Simulation summary

hexagonal lanthanum sesquioxide, Hf-vacancy pair (Hf_{La}–V_{O}), charge 0, spin 1/2, on the O site with 4 La at a mean 2.39 Å, about Cs symmetry, nucleus: La with 6 O at 2.37 to 2.79 Å, with the most spin, mean of 2 alike by PBEsol on HSE06 geometries (remark: hardly checked against measurements for such a metal; this charge is never the stable one; the orbital term is left out, and may be large; the isotropic part lacks core polarization) → isotropic ¹³⁹La hyperfine coupling a 11.1 MHz, axial ¹³⁹La hyperfine coupling b (A∥ = a + 2b) -5.19 MHz